O_i near the amorphous SiO2/amorphous InGaZnO4 interface, model 2, 4.0 Å into the amorphous InGaZnO4 from interface 2, bonded to 2 In + 1 Zn at charge +2, bonded to 2 In + 1 Zn at charge -2 | HSE06 hybrid DFT (remark: one site in one model; a metastable level; the defect moves or rebonds away from this site; not converged with the cell's size; its depth differs with its charge; this method missed its lab check) | transition level above valence band of amorphous InGaZnO4 (-1/-2): 1.48 eV | transition level below conduction band of amorphous InGaZnO4 (-1/-2): 1.15 eV | transition level above valence band of amorphous SiO2 (-1/-2): 2.21 eV | transition level below conduction band of amorphous SiO2 (-1/-2): 5.26 eV